DFT results

monoclinic RbKIn2Br4 in P2/m, No. 10
functional: HSE06 hybrid DFT
calculated bandgap: 3.27 eV

orthorhombic TiVMn in Imma, No. 74
functional: r2SCAN meta-GGA
mean interband ε″ (800–2500 nm): 43